{"compound": "tetragonal Cs2AgPbBr6", "space_group": "I4/m", "method": "DFT (PBEsol)", "heat of formation [eV atom⁻¹]": -1.24}
{"compound": "rhombohedral CsICl6", "space_group": "R-3m", "method": "r2SCAN+SOC", "remark": "doubtful: it includes the strain energy of another functional's geometry", "heat of formation [eV atom⁻¹]": -0.80}
{"compound": "monoclinic NbW2MoS8", "space_group": "Pm", "system": "atomically thin sheet, layer count 1", "method": "rVV10", "heat of formation [eV atom⁻¹]": -0.89}
{"compound": "orthorhombic Al7BSb8", "space_group": "Imm2", "method": "LAK", "remark": "doubtful: it includes the strain energy of another functional's geometry", "heat of formation [eV atom⁻¹]": -0.02}
{"compound": "rhombohedral SrNiAl2", "space_group": "R-3m", "method": "OFR2", "remark": "doubtful: it includes the strain energy of another functional's geometry", "heat of formation [eV atom⁻¹]": -0.37}
{"compound": "tetragonal TaNbIn", "space_group": "I4mm", "method": "optB86b-vdW", "remark": "doubtful: it includes the strain energy of another functional's geometry", "heat of formation [eV atom⁻¹]": 0.06}
{"compound": "tetragonal KLiZnTe2", "space_group": "I-4m2", "method": "PET-OMat-S (machine-learned potential)", "heat of formation [eV atom⁻¹]": -0.87}
{"compound": "Zr4Te3Se", "space_group": "Pm", "method": "DFT (r2SCAN)", "heat of formation [eV atom⁻¹]": -1.11}